| crystal | space group | theory | result |
|---|---|---|---|
| Eu2(SO4)F2 | C2 | DFT (r2SCAN) | density 5.46 g/cm³; ΔE vs. competing phases 111 meV/atom; cohesive energy per atom 5.14 eV per atom |
| MnCrTe2 | P-3m1 | DFT (PBE) | density 6.63 g/cm³; ΔE vs. competing phases 116 meV/atom; cohesive energy per atom 3.26 eV per atom; N(E_F) 0.79 per eV per atom |
| (SO2)(SCl3)(SO3Cl) | P1 | rev-vdW-DF2 | density 2.11 g/cm³; ΔE vs. competing phases 55 meV/atom |
| NaCeSe2 | R-3m | DFT (PBE) | largest local moment 0.98 μB; saturation magnetization 0.10 T; FM stabilisation energy against the most favourable competing order 0.0 meV per magnetic atom |